Q: What does DFT (r2SCAN) give for orthorhombic SrSnO3 (strontium stannate) in Imma?
A: The median optical transition energy is 9.491 eV.

Task: estimate the DFT (r2SCAN) result for the (11-20) surface of IrRh2Ni2Al5 in R3m (8.3 Å film).
Answer: calculated bandgap energy 0.00 eV

Q: What does DFT-PBEsol give for tetragonal Hf1 La1 Rh2 in P4/mmm?
A: The mean atomic volume is 19.2 A^3/atom.

Q: What does DFT (LDA) give for tetragonal In2 Ir1 O6 in P42/mnm (remark: doubtful: it includes the strain energy of another functional's geometry)?
A: The formation enthalpy is -1.47 eV per atom.

Q: What does MVS give for the (010) surface plane of alpha-osmium tetraphosphide (4.7 Å film)?
A: The calculated bandgap energy is 0.58 eV.
In experiments on bulk OsP4 (r, CdP4 type, P21/c), the band gap is 0.4 eV (powder, 300 to 500 K, thermal gap, twice the resistivity activation energy, resistivity vs temperature).

Task: estimate the GFN1-xTB (tight binding) result for Br substituting for C in 2H-SiC in P63mc (1 in 36).
Answer: calculated largest energy gap near the Fermi level 1.721 eV and calculated highest occupied to lowest unoccupied eigenvalue gap 0.000 eV
In experiments on undoped SiC (2H, P63mc), the band gap is 3.3 eV (indirect).

Task: estimate the PET-OMat-S (machine-learned potential) result for Ag at the Hg position (Ag_Hg) in tetragonal HgCr2Se4 (mercury chromium selenide) in I41/amd (1 in 4).
Answer: substitutional energy 0.03 eV

Task: estimate the DFT (r2SCAN) result for rhombohedral Au3 Ba1 Si1 in R3m.
Answer: formation enthalpy -0.61 eV per atom

Task: estimate the PET-OMAD-S (machine-learned potential) result for hexagonal Ga1 La1 Pt2 in P63/mmc.
Answer: lowest optical-branch frequency at the BZ center (negative for an imaginary mode) 38.03 cm⁻¹

Q: What does DFT-PBEsol give for the (11-20) surface plane of trigonal Ir2 O6 Y1 in P-31m (10.4 Å film) (remark: not the ground state; doubtful: the cells may differ in a second way, such as a distortion that only some of them made, so their differences needn't come from the stated change)?
A: The calculated bandgap energy is 0.00 eV.

Q: What does DFT (r2SCAN) give for a neutral Ga antisite on the As site (Ga_As) (next to 2 Al and 2 Ga) in monoclinic Al5 As2 Ga1 P4 in Cm (36-atom cell) (remark: doubtful: the moment doesn't fit the electron count, so bands are partly filled on this k-mesh)?
A: The total spin moment per cell is 0.998 Bohr magnetons and the largest atomic spin magnetic moment is 0.190 Bohr magnetons.

Q: What does DFT-PBEsol give for the (10-10) surface plane of hexagonal Ag3 Pt2 Sc3 in P-62m (18.8 Å film)?
A: The average DOS within approximately ±0.2 eV of the Fermi level is 0.678 states/eV per atom.